NiAlGe in F-43m, #216 (under an applied pressure of 12 GPa) was studied in PET-OMAD-S (machine-learned potential) (remark: without LO-TO splitting), where its ω_max(Γ) equals 342 cm^-1.
Within PBEsol, Cd3SeTe2 in P-3m1, #164 (remark: without LO-TO splitting) is found to have an ω_max(Γ) of 136 cm^-1.